At the the Bethe-Salpeter equation (on r2SCAN's bands) level, Rb2ZnI4 (P21/m) shows a lowest singlet exciton binding energy from the Bethe–Salpeter equation of 0.849 eV, a first bright exciton energy above S1 of 0.000 meV, a splitting between the lowest singlet and the first non-dark singlet of 0.000 meV, a total oscillator strength f_tot of the first bright exciton of 0.61 per nm³, a first bright exciton's oscillator strength in its most strongly absorbed polarisation of 1.8 per nm³ and an exciton singlet–triplet splitting of 243.0 meV.

According to Boltzmann equation in r2SCAN, with Cs's mass set to 300, Cs2ZnTe2 (Ibam) (temperature: 300, mass of: Cs, mass: 300.0) has an orientation-averaged phonon thermal conductivity at 300 K from the Boltzmann transport equation using r²SCAN and a modified mass for one element of 0.67 W m-1 K-1, a largest eigenvalue of κ_lat (r2SCAN, phonon BTE, T = 300 K, one element's mass altered) of 1.17 W m-1 K-1, a κ_lat along the lowest-conductivity axis (T = 300 K, BTE, r²SCAN, mass of one atomic species changed) of 0.33 W m-1 K-1, a lattice thermal conductivity anisotropy κ_max/κ_min at 300 K with one element's mass changed (BTE, r2SCAN) of 3.54, a direction-averaged κL at 300 K without isotope scattering (r2SCAN phonon BTE, modified atomic mass for one element) of 0.68 W m-1 K-1 and a mean phonon Γ/ω at 300 K (r2SCAN BTE, atomic mass of one species altered) of 4.30 %.